Calculated properties

PdAu (I4/mmm) by SevenNet-l3i5 (machine-learned potential) => configurational energy (P4/nmm ordering taken as zero) -29.36 meV/atom
SnGeO2 (Imma) by r²SCAN+rVV10 => configurational energy (P4/nmm ordering taken as zero) -10.94 meV/atom